First-principles data

## Cs$_2$Pb$_2$I$_2$Cl$_3$Br in #38, under +3.6% shear between [100] and [001]
PET-OMat-S (machine-learned potential) results
lowest optical phonon at the zone centre (negative if imaginary): 19.68 cm⁻¹

## HfGeSe$_4$ in #88
SevenNet-0 (machine-learned potential) results
lowest optical phonon at the zone centre (negative if imaginary): 56.90 cm⁻¹

## Cs$_2$Li$_2$SSe in #99
PET-MAD-S 1.6 (machine-learned potential) results
lowest optical phonon at the zone centre (negative if imaginary): 59.10 cm⁻¹

## fluorite-type PtSn$_2$, under biaxial strain of -1% in the (111) plane
r²SCAN results
lowest optical phonon at the zone centre (negative if imaginary): 123.6 cm⁻¹